When cubic cesium sodium aluminum bromide Cs2NaAlBr6 [No. 225] is calculated with DFT-r2SCAN, the min. optical phonon freq. at Γ (imag. as negative) is 29.49 1/cm, the direction-averaged optical dielectric constant is 3.043, the mean long-wavelength refractive index is 1.745 and the extraordinary minus ordinary refractive index is 0.000.

When HfPt2Se5Te [Cm] is calculated with HSE06+D3(BJ) (remark: doubtful), the electron band mass is 0.73 m₀.